First-principles data

r2SCAN meta-GGA run on CoNi3Si4 (R3), +2% biaxial strain in the (11-20) plane finished: c lattice constant = 7.792 angstrom, theoretical density = 6.476 g/cm^3, average nearest-neighbor distance = 2.336 angstrom, shortest Co–neighbor distance in the first coordination shell = 2.328 angstrom, maximum first-shell Co–neighbour separation r_max = 2.437 angstrom, (112̄0) out-of-plane strain = -1.821 %